Computed values

Fr2LuAgBr6 in Fm-3m by HSE06 -> theoretical direct band gap 4.621 eV